rev-vdW-DF2 gives C₆H₆ adsorbed on the Ni(111) surface a minimum adsorbate–surface C–Ni distance of 2.04 Å and a maximum C–C bond distance in the adsorbate of 1.45 Å.